Compound & Space group & Case & Theory & Remark & Result \\
\hline
Ba₄Co₃O₁₀ & Cmce, no. 64 & - & r²SCAN & - & mean atomic volume 13.9 Å³/atom \\
Sr₁₆HgCo₇Te₈O₄₈ & P1̄, no. 2 & - & r2SCAN+U & - & B0 136 GPa \\
CeNdS₂ & R3̄m, no. 166 & - & r2SCAN+rVV10 & - & elongation of the Wulff shape 1; ECS flatness 1.001; percentage of total facet area from the dominant form in the equilibrium morphology 98 %; Wulff-shape surface energy Σγ_hkl A_hkl/ΣA_hkl 0.87 J m⁻²; formation energy at a particle size of 5 nm -2.163 eV per atom \\
Tl2MoI6 & R-3 & - & r2SCAN+rVV10 & - & magnetic moment per atom 0.22 μB per atom \\
Na₃UTe₄ & P2/c, no. 13 & - & r²SCAN & - & computed direct band gap 0.73 eV \\
Ba₂Ge₅Si₃O₁₈ & P6̄, no. 174 & (101̄1) surface & r²SCAN & perhaps lowered by a distortion & surface energy γ 1.29 J m⁻² \\
Y₂ZrO₅ & Pnma, no. 62 & - & PBE0 & - & E_form -3.67 eV per atom \\
V₂O(AsO₄) & C2/m, no. 12 & - & r²SCAN & - & largest site-resolved magnetic moment 2.01 Bohr magnetons; magnetization 0.26 T; Fermi-level spin polarization magnitude 19 %; energy gain of the FM state over the most stable alternative spin configuration -13 meV per magnetic atom \\
SrCu2SiS4 & P3121 & - & a calculation of effective masses (r2SCAN on HSE06's structure, without spin-orbit coupling) & - & splitting between the spin-up and spin-down conduction band minima 0.00 eV; CB to CB+1 separation ΔE at the CBM k-point 0.05 eV; minimum VB1–VB2 splitting over states near the VBM 0.00 eV; lowest hole effective mass in any crystal direction 1.16 m₀; largest principal effective mass of holes 8.10 m₀; splitting between the spin-up and spin-down valence band maxima 0.00 eV \\
Ca3Pd7Si4 & C2/m & (112) surface & r²SCAN & - & surface energy γ 1.09 J m⁻² \\
TiTa₂Fe₈Al & R3m, no. 160 & - & r²SCAN & - & B0 171 GPa \\
AgCdInS3 & I-42d & - & r2SCAN+rVV10 & - & mean atomic volume 24.5 Å³/atom \\
YHf₂N₃ & P3̄m1, no. 164 & (101̄2) surface & r²SCAN & - & Ead of H using r²SCAN -0.66 eV; Ead of N using r²SCAN 0.25 eV; hydrogen adsorption energy minus nitrogen adsorption energy with the r2SCAN meta-GGA functional -0.916 eV \\
TiCrAs & P6̄2m, no. 189 & - & PBEsol & - & E_form -0.66 eV per atom \\
TaSn2 & P6222 & - & r²SCAN & - & B0 127 GPa \\
NaYTe4 & P4/nbm & - & r²SCAN & - & shear modulus 18 GPa; E 45 GPa \\
Ba₅BeIr₄O₁₈ & P1, no. 1 & - & r²SCAN & - & largest site-resolved magnetic moment 0.95 Bohr magnetons; magnetization 0.05 T; energy gain of the FM state over the most stable alternative spin configuration -41.3 meV per magnetic atom \\
Ac₅Te₇ & C2/m, no. 12 & - & r2SCAN+rVV10 & - & mean atomic volume 40.1 Å³/atom \\
hcp Hf & - & (0001) surface & the study of adsorption in HSE06+D4 (starting from r2SCAN's structures) & - & energy change on oxygen adsorption using the HSE06 hybrid functional with Grimme's D4 dispersion -3.62 eV; energy change on sulfur adsorption using the HSE06 hybrid functional with Grimme's D4 dispersion -3.73 eV; HSE06+D4 adsorption energy difference (O minus S) 0.113 eV \\
orthorhombic Lu₂Mo₃O₁₂ & - & - & PBE0 & - & Eg (PBE0) 6.26 eV \\
Ba₇Al₄Sb₉ & Pmmn, no. 59 & - & r2SCAN+rVV10 & - & shear modulus 17 GPa; E 45 GPa \\
B2 NiGa & Pm-3m & - & PBEsol & - & magnetic moment per atom 0.00 μB per atom \\
Zr₁₀Si₃Sb₃H & P6̄2m, no. 189 & no spin & r²SCAN & - & computed band gap 0.00 eV \\
MnFe₂Ga₃ & P4/mmm, no. 123 & (203) surface & r²SCAN & - & surface energy γ 1.38 J m⁻² \\